Computed values

When an ordered monolayer of the thiol C6H6S (R-SH → RS* + ½ H2, R = phenyl) on clean TiC(100) is calculated with optB88-vdW on rev-vdW-DF2 geometries (remark: this kind of calculation missed its lab check), the packing density with the lowest energy per molecule among 3.06, 3.57 and 4.29 is 3.06 molecules/nm².